Calculations on the (11-20) surface of CuGeO3 [R-3] (ending in O over O and Ge) with r²SCAN yield a calculated band gap at the surface of 1.41 eV.